Computed values

[DFT (LDA)] VMoPt12Pd2 (I4/mmm) (remark: doubtful: it includes the strain energy of another functional's geometry): E_mix (ref. VPt6Pd and MoPt6Pd, both P4/mmm) = -0.606 meV per atom